Simulation summary

- Mg2Ge2AsP3 (C2): HSE06 ΔHf -0.37 eV atom⁻¹
- Hf2Ti3Si4 (P4_12_12): r²SCAN ΔHf -0.91 eV atom⁻¹
- Na7Sr8CaMn8H48 (F222): r²SCAN ΔHf -0.37 eV atom⁻¹
- Fe3Zn2 (P-1): r²SCAN ΔHf 0.03 eV atom⁻¹
- TiV7 (R-3m): GGA-PBEsol ΔHf 0.04 eV atom⁻¹
- Na3SmCl6 (R3): r²SCAN ΔHf -2.31 eV atom⁻¹
- VP2O7 (Fdd2): r2SCAN+U ΔHf -2.43 eV atom⁻¹
- TiV5C3 (C2/m): r²SCAN ΔHf -0.55 eV atom⁻¹
- SrGa4O7 (C2/c): r²SCAN ΔHf -2.28 eV atom⁻¹
- Mg2Ru3O8 (C2/m): r2SCAN+U ΔHf -1.59 eV atom⁻¹
- AlTeBr (Pnnm): r2SCAN+rVV10 ΔHf -0.87 eV atom⁻¹
- spinel ZnSc2O4: LDA ΔHf -3.24 eV atom⁻¹